[DFT (LDA)] HfZr6CN6 (Cm), +0.75% biaxial strain in the (100) plane: first-shell Hf bond distance (max.) = 2.284 Å, strain perpendicular to the (100) plane = -0.420 %